Calculated properties

aqueous equilibrium [TaO(OH)4(H2O)]⁻ + C4H6O6 ⇌ [Ta(C4H3O6)(OH)3]⁻ + 3 H2O, ligand, in any protonation state: L-tartrate; ωB97M-V/SMD//B3LYP-D4 with 12 explicit outer waters plus a DLPNO-CCSD(T) correction found without them (remark: not checked against measurements, and ωB97M-V/SMD's mean absolute error on binding constants is 1.8 log units); log10 of the equilibrium constant at 25 °C 12.0
aqueous equilibrium [SiO2(C2H3O2)(OH)]²⁻ + C2H4O2 + H2O ⇌ [Si(C2H3O2)2(OH)4]²⁻, ligand, in any protonation state: acetate; LC-ωPBE-D3(BJ)/SMD//B3LYP-D4 with no outer waters (remark: not checked against measurements, and ωB97M-V/SMD's mean absolute error on binding constants is 8.1 log units); log10 of the equilibrium constant at 25 °C 3.3
aqueous equilibrium [MoO3(H2SiO4)]²⁻ + H4SiO4 + H2O ⇌ [MoO3(H3SiO4)2(H2O)]²⁻, ligand, in any protonation state: silicate; r2SCAN-D4/SMD//B3LYP-D4 with no outer waters (remark: not checked against measurements, and ωB97M-V/SMD's mean absolute error on binding constants is 8.1 log units); log10 of the equilibrium constant at 25 °C -0.2
formation of [Ge(HO₂)₂(OH)₃]⁻ and H₂O from [Ge(HO₂)(OH)₄]⁻ and H₂O₂ in aqueous media, ligand, in any protonation state: peroxide; DLPNO-CCSD(T)/CBS//B3LYP-D4 plus ωB97M-V/SMD solvation with no outer waters (remark: not checked against measurements, and ωB97M-V/SMD's mean absolute error on binding constants is 8.1 log units); log10 of the equilibrium constant at 25 °C 0.4
the aqueous equilibrium [B(OH)4]⁻ + H3PO4 ⇌ [B(HPO4)(OH)2]⁻ + 2 H2O, ligand, in any protonation state: phosphate; PBE0-D3(BJ)/SMD//B3LYP-D4 with 12 explicit outer waters (remark: not checked against measurements, and ωB97M-V/SMD's mean absolute error on binding constants is 1.8 log units); log10 of the equilibrium constant at 25 °C 5.6
complexation of aqueous [TaF₂(OH)₃(H₂O)] by HF to form [TaF₃(OH)₂(H₂O)] with loss of H₂O; r2SCAN-D4/SMD//B3LYP-D4 with 12 explicit outer waters (remark: not checked against measurements, and ωB97M-V/SMD's mean absolute error on binding constants is 1.8 log units); log10 of the equilibrium constant at 25 °C 2.9
complexation of aqueous [WF₄(OH)(H₂O)] by HF to form [WF₅(H₂O)] with loss of H₂O; ωB97M-V/SMD//B3LYP-D4 with no outer waters (remark: not checked against measurements, and ωB97M-V/SMD's mean absolute error on binding constants is 8.1 log units); log10 of the equilibrium constant at 25 °C 1.6; standard Gibbs energy of reaction at 25 °C -9.4 kJ/mol
the aqueous equilibrium [VOF(OH)2] + HF + H2O ⇌ [VOF2(OH)(H2O)2]; r2SCAN-D4/SMD//B3LYP-D4 with no outer waters (remark: not checked against measurements, and ωB97M-V/SMD's mean absolute error on binding constants is 8.1 log units); log10 of the equilibrium constant at 25 °C 3.9